Computed values

PtZr2S3Se3 [No. 156] by HSE06+D3(BJ) => elastic constant C13 18.63 GPa, elastic constant C33 55.54 GPa, elastic constant C44 22.70 GPa, Poisson's ratio (Hill average) 0.213
LiYSe2 [I41/amd] by AM05 => calculated smallest direct gap 1.492 eV